First-principles data

Within PBEsol, the band of the symmetric Ga-C stretch of CH3 bonded to Ga (mixed with the motion of the slab's own bonds; 2 modes per cell) at the reacting site after the step O-H* + GaMe3 → O-GaMe2* + CH4 on α-cristobalite SiO2(101) with 4.9 single silanols per nm² (1.6 nm² cell) (remark: the product may have lower forms) is found to have an average bond length for the stretching mode of 1.941 angstrom. The band of the Ge-H stretch of GeH bonded to Ge and two Si (one mode per cell) at the reacting site after the step SiH2Cl2(g) → SiHCl2* + H* (at two bonded surface atoms (bare Ge and bare Ge)) on Si(110) surface with all other sites capped by H (1.3 nm² cell) was studied in r²SCAN+rVV10 (remark: the product may have lower forms), where its average bond length for the stretching mode equals 1.539 angstrom and its bond-projected interatomic force constant in Cartesian coordinates equals 15.0 eV/Å².